| compound | space group | case | method | remark | HSE06 density-of-states hole mass mdh [mₑ] |
|---|---|---|---|---|---|
| CuMgInTe3 | C2221 | carriers: holes | HSE06 with spin-orbit coupling where it matters, at 300 K | - | 0.70 |
| BiIrS | P213 | - | HSE06 with spin-orbit coupling where it matters, at 300 K | - | 1.27 |
| Cd8Te7Se | F-43m | - | HSE06 with spin-orbit coupling where it matters, at 300 K | - | 0.81 |
| InCd2AgSe4 | I-42m | - | HSE06 with spin-orbit coupling where it matters, at 300 K | - | 0.68 |
| CuPrSrSe3 | Pnma | - | HSE06 with spin-orbit coupling where it matters, at 300 K | without spin-orbit coupling | 1.90 |
| luzonite-type GaIn3As4 | P-43m | - | HSE06 with spin-orbit coupling where it matters, at 300 K | - | 0.69 |
| HgAg2SiTeSe3 | Cm | - | HSE06 with spin-orbit coupling where it matters, at 300 K | - | 1.46 |
| Sn2MgO5 | Cmcm | carriers: holes | HSE06 with spin-orbit coupling where it matters, at 300 K | - | 4.36 |
| chalcopyrite silver gallium telluride | - | - | HSE06 with spin-orbit coupling where it matters, at 300 K | - | 0.36 |
| CdCuAgSiTe4 | I-4 | - | HSE06 with spin-orbit coupling where it matters, at 300 K | - | 0.56 |
| Ag2CdSnSe2S2 | C2 | - | HSE06 with spin-orbit coupling where it matters, at 300 K | - | 0.84 |
| AlGeO3 | P-31m | - | HSE06 with spin-orbit coupling where it matters, at 300 K | - | 0.90 |
| Al2InAs3 | Cc | - | HSE06 with spin-orbit coupling where it matters, at 300 K | - | 0.69 |
| Cd4ZnS5 | R3m | - | HSE06 with spin-orbit coupling where it matters, at 300 K | - | 1.20 |
| SnBeCu2S4 | I-42m | - | HSE06 with spin-orbit coupling where it matters, at 300 K | - | 1.18 |
| sulvanite copper niobium sulfide | P-43m | - | HSE06 with spin-orbit coupling where it matters, at 300 K | - | 1.25 |
| Ag2HgGeTe3S | Cm | - | HSE06 with spin-orbit coupling where it matters, at 300 K | - | 0.37 |
| stannite CdCu2SiTe4 | - | - | HSE06 with spin-orbit coupling where it matters, at 300 K | - | 0.67 |
| AlGaP2 | P-4m2 | - | HSE06 with spin-orbit coupling where it matters, at 300 K | - | 0.94 |
| RhSbS | P213 | - | HSE06 with spin-orbit coupling where it matters, at 300 K | - | 1.28 |
| SnBe2SiAs4 | I-4 | - | HSE06 with spin-orbit coupling where it matters, at 300 K | - | 0.28 |
| InZnPSe | R3m | - | HSE06 with spin-orbit coupling where it matters, at 300 K | - | 0.54 |
| Al3AgAs2Se2 | P-4m2 | - | HSE06 with spin-orbit coupling where it matters, at 300 K | - | 0.84 |
| orthorhombic tin tungstate | - | carriers: holes | HSE06 with spin-orbit coupling where it matters, at 300 K | - | 5.62 |
| InMg2CuSe4 | Pmn21 | carriers: holes | HSE06 with spin-orbit coupling where it matters, at 300 K | - | 1.38 |
| CuGeAsTe | I212121 | carriers: holes | HSE06 with spin-orbit coupling where it matters, at 300 K | - | 0.21 |
| chalcopyrite MgSiP2 | I-42d | - | HSE06 with spin-orbit coupling where it matters, at 300 K | - | 0.46 |
| Cd3Hg2SeS4 | I-4m2 | - | HSE06 with spin-orbit coupling where it matters, at 300 K | - | 1.18 |
| TmAgTe2 | P-421m | - | HSE06 with spin-orbit coupling where it matters, at 300 K | without spin-orbit coupling | 0.38 |
| AlMg2CuSe4 | I-42m | - | HSE06 with spin-orbit coupling where it matters, at 300 K | - | 1.47 |
| CdAg2GeTe3Se | Cm | - | HSE06 with spin-orbit coupling where it matters, at 300 K | - | 0.35 |
| wurtz-kesterite ZnAg2SiS4 | - | - | HSE06 with spin-orbit coupling where it matters, at 300 K | - | 1.05 |